{"compound": "PtSnVSe6", "space_group": "Cm, no. 8", "system": "2D sheet, 1 layer", "method": "HSE06+D3(BJ)", "largest local spin magnetic moment μ_spin [μ_B]": 1.322}
{"compound": "Mn2MgCl6", "space_group": "C2/m, no. 12", "method": "vdW-DF2", "remark": "not the ground state", "largest local spin magnetic moment μ_spin [μ_B]": 4.452}
{"compound": "CaSe2O5", "space_group": "C2/c, no. 15", "system": "neutral interstitial Cu atom (Cu(i)), 32-atom cell", "method": "mBEEF", "remark": "doubtful: differences from other cells or methods may come from unequal k-meshes, smearings or other settings", "largest local spin magnetic moment μ_spin [μ_B]": 0.418}
{"compound": "AuAgSr2O4", "space_group": "C2/m, no. 12", "system": "neutral Ag antisite on the Sr site (AgSr), 24-atom cell", "method": "DFT-r2SCAN", "largest local spin magnetic moment μ_spin [μ_B]": 0.200}